Computed values

ZrSe5 [Cmcm]
functional: SevenNet-l3i5+D3(BJ) (machine-learned potential)
enthalpy of formation: -0.64 eV atom⁻¹

Cs3KH4S2Se2 [P1]
functional: r²SCAN+D3(BJ)
remark: doubtful: it includes the strain energy of another functional's geometry
enthalpy of formation: -0.90 eV atom⁻¹

Rb3KZn2Pb2 [Pm]
functional: r2SCAN
enthalpy of formation: -0.21 eV atom⁻¹

Tl2AlGaSe4 [I-42m]
functional: HSE06
enthalpy of formation: -0.76 eV atom⁻¹

Hf2Zr4CO2 [C2/m]
functional: r2SCAN
enthalpy of formation: -1.52 eV atom⁻¹

Sc5AuCu4 [P4/mmm]
functional: PET-OMAD-S (machine-learned potential)
enthalpy of formation: -0.38 eV atom⁻¹

Ba5SrS4O2 [C2/m]
functional: SevenNet-0 (machine-learned potential)
enthalpy of formation: -2.20 eV atom⁻¹

SrSnO3 (strontium tin oxide) [Cmcm]
functional: AM05
remark: doubtful: it includes the strain energy of another functional's geometry
enthalpy of formation: -2.17 eV atom⁻¹

Ba2PdCuP2 [P-6m2]
functional: LDA
remark: doubtful: it includes the strain energy of another functional's geometry
enthalpy of formation: -0.87 eV atom⁻¹

Pd2NiSiGe3 [Cm]
functional: MACE-MPA-0 (machine-learned potential)
enthalpy of formation: -0.28 eV atom⁻¹

SrAgAuSnS4 [C2]
functional: BEEF-vdW
enthalpy of formation: -0.79 eV atom⁻¹

Mg2GeO4 [Fd-3m]
functional: MACE-MPA-0 (machine-learned potential)
enthalpy of formation: -2.48 eV atom⁻¹

CuTiGe [Pnma]
functional: r²SCAN+SOC
remark: doubtful: it includes the strain energy of another functional's geometry
enthalpy of formation: -0.47 eV atom⁻¹

Mg5Zn3O8 [Pm]
functional: SevenNet-0 (machine-learned potential)
enthalpy of formation: -2.21 eV atom⁻¹

Mg2YGa4 [C2/c]
functional: HSE06
remark: doubtful: it includes the strain energy of another functional's geometry
enthalpy of formation: -0.37 eV atom⁻¹

Ti3Ir2CoInGaAl [Pm]
functional: MACE-MPA-0 (machine-learned potential)
enthalpy of formation: -0.64 eV atom⁻¹

InGaSTe [P-3m1], 2D sheet, number of layers: 1
functional: LDA
remark: doubtful: it includes the strain energy of another functional's geometry
enthalpy of formation: -0.31 eV atom⁻¹

Ba2SnGe [Amm2]
functional: PBEsol
enthalpy of formation: -0.69 eV atom⁻¹

V9Te7Se [P1]
functional: LDA
remark: doubtful: it includes the strain energy of another functional's geometry
enthalpy of formation: -0.35 eV atom⁻¹

Y5Bi4Se [I4/m]
functional: vdW-DF2
remark: doubtful: it includes the strain energy of another functional's geometry
enthalpy of formation: -1.01 eV atom⁻¹

Ni7As2Te [I4/mmm]
functional: LDA
remark: doubtful: it includes the strain energy of another functional's geometry
enthalpy of formation: -0.10 eV atom⁻¹

LaY5C3Se3 [Cm]
functional: PBEsol
enthalpy of formation: -1.18 eV atom⁻¹

IrAlO4 [P2_1/c]
functional: MACE-MPA-0 (machine-learned potential)
enthalpy of formation: -1.80 eV atom⁻¹

Y5Ag [P4/mmm]
functional: SOGGA
remark: doubtful: it includes the strain energy of another functional's geometry
enthalpy of formation: -0.05 eV atom⁻¹

CsAuH3 [I4/mmm]
functional: PET-MAD-S 1.6 (machine-learned potential)
enthalpy of formation: -0.22 eV atom⁻¹

SrLa4Ag5 [P4/mmm]
functional: HSE06
remark: doubtful: it includes the strain energy of another functional's geometry
enthalpy of formation: -0.27 eV atom⁻¹

MgHgSe2 [Pna2_1]
functional: r²SCAN+D3(BJ)-ATM+SOC
remark: doubtful: it includes the strain energy of another functional's geometry
enthalpy of formation: -0.85 eV atom⁻¹

Fe6AlGaSi4 [P6/mmm]
functional: PBEsol
enthalpy of formation: -0.40 eV atom⁻¹

AuAg4Al [Cmmm]
functional: PBEsol
enthalpy of formation: -0.12 eV atom⁻¹

Zr6CoRu3Sn6 [P-6]
functional: r2SCAN
enthalpy of formation: -0.50 eV atom⁻¹

Al4PAsSb2 [Amm2]
functional: HSE06
enthalpy of formation: -0.42 eV atom⁻¹

Sn5Si3Ge8 [Pm]
functional: PBEsol+D3(BJ)
enthalpy of formation: 0.10 eV atom⁻¹